DFT results

We ran GAM on tetragonal MgPbP$_{2}$ in I$\bar{4}$2d, no. 122 (+2.4% uniaxial strain along [001]) and found that its strong-absorption onset (α = 10 μm⁻¹) is 1.390 eV, its reflectivity at 589 nm is 34.99 %, its refractive index at 589 nm is 3.182, its k (589 nm) is 1.446, its refractive index at 193 nm is 1.567 and its k (193 nm) is 2.183.
We ran BEEF-vdW on hexagonal CaMg$_{6}$Lu in P$\bar{6}$m2, no. 187 and found that its bulk modulus K is 35 GPa.